Computed values

Task: estimate the DFT-r2SCAN result for Cu1 Ir1 Mg1 Ti1 in F-43m, #216.
Answer: electrons per atom (filled shells, Ti 3d) 3.0, band centre from the Fermi level (filled shells, Ti 3d) -2.39 eV, electrons per atom (filled shells, Ir 5d) 8.3, band centre from the Fermi level (filled shells, Ir 5d) -3.14 eV, electrons per atom (filled shells, Cu 3d) 9.7 and band centre from the Fermi level (filled shells, Cu 3d) -3.44 eV

Q: What does r2SCAN+rVV10 shifted to the HSE06 gap give for Br3 Ce1 F1 in Pmma, #51?
A: The refractive index at 589 nm (along a) is 3.02, the refractive index at 589 nm (along b) is 2.55 and the refractive index at 589 nm (along c) is 3.67.

Q: What does r2SCAN+rVV10 give for C4H6ClN3O4 in P2_1/c, #14?
A: The nearest neighbours (H–N) is 1.02 Å, the nearest neighbours (C–H) is 1.08 Å, the nearest neighbours (C–N) is 1.32 Å and the nearest neighbours (O–Cl) is 1.44 Å.

Task: estimate the r2SCAN+U result for La1 O4 U1 in R-3m, #166.
Answer: energy above hull 0.0 meV/atom and density 8.69 g/cm³

Task: estimate the DFT-r2SCAN result for Bi1 La2 Pd4 Sn3 in P-4m2, #115.
Answer: mean Bader charge (La) 1.61 e, mean Bader charge (Pd) -0.88 e, mean Bader charge (Sn) 0.10 e and mean Bader charge (Bi) -0.01 e

Q: What does DFT-r2SCAN give for Au4 Ba2 Sr3 in P2_1/c, #14?
A: The mean Bader basin volume (Ba) is 31.7 Å³, the mean Bader basin volume (Sr) is 21.7 Å³ and the mean Bader basin volume (Au) is 41.8 Å³.

Task: estimate the DFT-r2SCAN result for As2 Hf1 Ni2 Y1 in P6_3/mmc, #194.
Answer: states at the Fermi level per eV per atom of its element (Y 4d) 0.33, states at the Fermi level per eV per atom of its element (Hf 5d) 0.58, states at the Fermi level per eV per atom of its element (Ni 3d) 0.44, states at the Fermi level per eV per atom of its element (As 4s) 0.005 and states at the Fermi level per eV per atom of its element (As 4p) 0.17

Task: estimate the DFT-r2SCAN result for C1 N4 Ti5 in Immm, #71.
Answer: width of hyperbolic range 0.00 eV and mean interband ε2 from 800 to 2500 nm 9.5

Task: estimate the DFT-r2SCAN result for Cu2 Gd1 Lu1 O2 Te2 in P4mm, #99.
Answer: hole mass (in the ab plane) 0.37 m_e and hole mass (along c) 2.4 m_e

Task: estimate the DFT-r2SCAN result for Au4 Hf2 Pd3 in C2/m, #12.
Answer: unscreened plasma energy of free electrons 3.56 eV, least unscreened plasma energy over polarisations 3.17 eV, lowest plasmon 11.51 eV, sunlight absorbed by an opaque piece 48 %, daylight through a 10 nm film 23 % and width of hyperbolic range 0.00 eV

Task: estimate the DFT-r2SCAN result for HfWMn in Imma.
Answer: log moment slope with log volume 2.28 and hydrostatic bulk modulus 180 GPa

Q: What does DFT-r2SCAN give for Al2 Ba1 O8 Si2 in P-3, #147?
A: The electron mass (in the ab plane) is 0.50 m_e and the electron mass (along c) is 0.52 m_e.

Task: estimate the DFT-r2SCAN result for Rb2Na2SiO4 in Pbca.
Answer: field gradient Vzz (Si) -0.45 ×10²¹ V/m² and field gradient's asymmetry (Si) 0.95

Q: What does DFT-r2SCAN give for Be2 Pd1 Zr2 in P4/mbm, #127?
A: The colour CIELAB (L*) is 80, the colour CIELAB (a*) is 0.00, the colour CIELAB (b*) is 8 and the colour CIELAB (C*) is 8.

Q: What does DFT-r2SCAN give for Pd2 Pt3 Sb2 in C2/m, #12?
A: The interband ε2 (0.5 eV) is 92, the interband ε2 (0.75 eV) is 60, the interband ε2 (1 eV) is 43, the interband ε2 (1.25 eV) is 30, the interband ε2 (1.5 eV) is 24 and the interband ε2 (2 eV) is 18.

Q: What does DFT-r2SCAN give for ScCuIn2 in I4/mmm?
A: The unscreened plasma energy of free electrons is 4.66 eV, the least unscreened plasma energy over polarisations is 3.34 eV, the lowest plasmon is 12.36 eV, the plasmonic quality −ε1/ε2 at 633 nm is 0.10, the sunlight absorbed by an opaque piece is 37 % and the daylight through a 10 nm film is 18 %.

Q: What does DFT-HSE06 give for usovite-type Ba2CaMnFe2F14?
A: The sizes of the largest moments within atomic spheres (Mn) is 4.18 μB, the sizes of the largest moments within atomic spheres (Fe) is 4.09 μB and the sizes of the largest moments within atomic spheres (F) is 0.11 μB.

Task: estimate the r2SCAN+rVV10 result for Mo1 Se1 Te1 in P-3m1, #164.
Answer: electron mass (in the ab plane) 0.63 m_e and electron mass (along c) 0.68 m_e

Task: estimate the DFT-r2SCAN result for BaMg11Zn in C2/m.
Answer: elastic constant (C11) 76.7 GPa, elastic constant (C12) 15.0 GPa, elastic constant (C13) 15.7 GPa, elastic constant (C22) 70.8 GPa, elastic constant (C23) 24.0 GPa and elastic constant (C33) 66.7 GPa

Q: What does r2SCAN+rVV10 give for C15H15ClN4O4 in P-1?
A: The electrons per atom (filled shells, C 2p) is 2.7, the band centre from the valence band top (filled shells, C 2p) is -5.35 eV, the electrons per atom (filled shells, H 1s) is 0.7, the band centre from the valence band top (filled shells, H 1s) is -5.95 eV, the electrons per atom (filled shells, O 2p) is 4.5 and the band centre from the valence band top (filled shells, O 2p) is -4.15 eV.

Q: What does DFT-r2SCAN give for the 119Sn Mössbauer effect in As1 Ni1 Sn1 Sr1 in Cmcm, #63?
A: The isomer shift against CaSnO3 or SnO2 (Sn) is 1.79 mm/s, the quadrupole splitting (Sn) is 1.18 mm/s, the field gradient Vzz (Sn) is -14.2 ×10²¹ V/m² and the field gradient's asymmetry (Sn) is 0.17.

Task: estimate the DFT-r2SCAN result for Sc3Co2In in P4/mmm.
Answer: reflectance (450 nm) 48 %, reflectance (550 nm) 48 %, reflectance (633 nm) 46 % and reflectance (650 nm) 45 %

Q: What does r2SCAN+rVV10 give for Cl2 Hg1 Sb2 Se2 in C2/m, #12?
A: The hole density of states mass is 0.74 m_e, the effective density of valence states at 300 K is 1.6e+19 per cm³ and the distance to the next valence band is 0.30 eV.

Task: estimate the DFT-r2SCAN result for C1 Cr1 V1 in P2_1/c, #14.
Answer: states at the Fermi level per eV per atom of its element (V 3d) 0.56, states at the Fermi level per eV per atom of its element (Cr 3d) 0.59 and states at the Fermi level per eV per atom of its element (C 2p) 0.066